DFT results

| Formula | Space group | Case | Theory | Result |
|---|---|---|---|---|
| Sr₂NiTaO₆ | No. 87 | - | r²SCAN+U | average volume per atom 12.1 Å³ per atom |
| Ca₃HgTl | No. 140 | - | DFT (r2SCAN) | mass density 5.64 g cm⁻³; E_compound − E_competing phases 46 meV per atom; cohesive energy 2.22 eV per atom; DOS at EF 0.84 per eV per atom |
| Cs₂RbAlBr₆ | No. 225 | - | r²SCAN+rVV10 | enthalpy of formation -1.74 eV per atom |
| RbCuC₂ | No. 123 | start: r²SCAN | G₀W₀@r²SCAN | smallest direct quasiparticle gap from G0W0 on top of r2SCAN 3.39 eV; lowest direct bandgap relative to the fundamental bandgap (one-shot GW from r2SCAN) 0.12 eV |